DFT results

Task: estimate the SCAN result for LiSr2AsO [P4/mmm].
Answer: cell volume per atom 21 Å3/atom

Q: What does BEEF-vdW give for zinc-blende gallium mononitride (sheared by +3.6% between the [110] and [001] axes)?
A: The calculated smallest valence-to-conduction band gap at the same k-point is 1.445 eV.
As measured, unstrained GaN (zincblende, F-43m) has a band gap of 3.28 eV (0 K).

Q: What does r2SCAN+rVV10 give for CuAcF<sub>6</sub> [No. 12] (P = 5 GPa)?
A: The calculated E<sub>g</sub> is 2.0 eV.

Task: estimate the DFT-r2SCAN result for AlGaS<sub>2</sub>Se [No. 8] (+0.5% (100) biaxial strain).
Answer: maximum first-shell bond length around gallium 2.431 Å and lattice strain perpendicular to the (100) planes -0.152 %

Task: estimate the DFT-HSE06 result for GaIrCa<sub>2</sub>N [No. 123].
Answer: cell volume per atom 19 Å3/atom

Task: estimate the DFT-r2SCAN result for MgScPdNi [F-43m].
Answer: a-axis lattice constant 6.326 Å, ρ<sub>calc</sub> 6.149 g/cm^3 and ⟨d<sub>NN</sub>⟩ 2.739 Å

Task: estimate the LAK result for Ir7Cu [Fm-3m].
Answer: cell volume per atom 14 Å3/atom

Task: estimate the DFT-r2SCAN result for AlAu<sub>2</sub>Ca [No. 194].
Answer: density of electronic states g(E) within roughly 0.2 eV on either side of the Fermi level 0.337 states/eV per atom

Q: What does DFT-r2SCAN give for ordered Sn<sub>0.5</sub>Si<sub>0.5</sub> [No. 38]?
A: The ρ<sub>calc</sub> is 4.489 g/cm^3, the ⟨d<sub>NN</sub>⟩ is 2.487 Å and the average distance from Si to its 4 nearest neighbors is 2.545 Å.

Task: estimate the DFT-PBEsol result for MnNi2Pt9 [P-3m1].
Answer: magnetic moment 0.5 μ_B/atom

Q: What does MACE-MPA-0 (machine-learned potential) give for Na2PbSe2O8 [R-3m]?
A: The cell volume per atom is 15 Å3/atom.

Q: What does DSH give for LuFCl2 [C2/c] (at 12 GPa)?
A: The calculated smallest valence-to-conduction band gap at the same k-point is 7.803 eV.